Computed values

Task: estimate the transition-state theory on HSE06-D3(BJ)//r²SCAN+rVV10 with a CCSD(T) cluster correction result for the reaction GeH3SiH3(g) + H* → SiH3* + GeH4(g) (exchange with a surface group; the molecule's Si atom gives one of its own H atoms to the leaving group, and takes the surface's) at a surface Ge atom next to Si on H-covered Si(001)-2×1 (2.36 nm² cell) (remark: not checked against measurements).
Answer: base-10 logarithm of the forward reaction rate constant (s⁻¹) from the adsorbed complex at 800 °C 3.1 and base-10 logarithm of the forward reaction rate constant (s⁻¹) from the adsorbed complex at 1000 °C 4.7

Task: estimate the r²SCAN with HSE06 band edges result for Te at the As position ($\mathrm{Te_{As}}$) in Ga$_7$AlAs$_8$ (space group F-43m, No. 216) (an ordered alloy, on the 16e site with 4 Ga neighbours at a mean 2.46 Å, with the pure elements as reservoirs) (remark: not checked against measurements).
Answer: formation energy for E$_F$ in the middle of the band gap 0.46 eV and energetically most favorable charge state, Fermi level halfway between VBM and CBM 1 e